Computed values

r2SCAN on r2SCAN+rVV10 geometries predicts that an unsupported 5-cation-layer ZrO₂ (111) slab cleaved from the cubic Fm-3m phase (with 4 adsorbed H₂O per face in a 45 Å² surface unit cell) (remark: not checked against measurements) has an energy of the crystal that it was cut from relative to the bulk monoclinic (P21/c) phase of 167.6 meV per cation. r2SCAN+rVV10 predicts that an unsupported 8-cation-layer HfO₂ (110) slab cleaved from the tetragonal P42/nmc phase (indexed with a = 3.6 Å, b = 3.6 Å, c = 5.2 Å, 2 × (O → 2 F) per 26 Å² surface cell on each side) (remark: not checked against measurements) has an energy of the crystal that it was cut from relative to the bulk monoclinic (P21/c) phase of 127.8 meV per cation. r2SCAN+rVV10 gives a substrate-free Hf₀.₅Zr₀.₅O₂ film 8 cation layers thick, cut parallel to the (101) plane of the non-polar Pbcn crystal (bare slab with cations ordered in alternating Hf and Zr planes, Miller indices for a 4.9 × 5.7 × 5.2 Å cell) (remark: not checked against measurements) an energy of the crystal that it was cut from relative to the bulk monoclinic (P21/c) phase of 131.9 meV per cation.